Computed values

PET-MAD-S 1.6 (machine-learned potential) predicts that ordered InTa₀.₅Nb₀.₅O₄ (#3) (-2.4% biaxial strain parallel to (010)) has an E(ε) − E(0) of 12.67 meV atom⁻¹ and an average in-plane normal stress (+ tensile, − compressive) of -7.084 GPa.